Q: What does DFT-r2SCAN give for Sc2MnAlC (scandium manganese aluminum carbide) (No. 12)?
A: The density of states N(E) averaged over approximately E_F ± 0.4 eV is 0.357 states/eV per atom.

Task: estimate the r2SCAN+D3(BJ) result for the (001) AuAsTe surface (No. 12) (19.7 Å film).
Answer: calculated energy gap 0.00 eV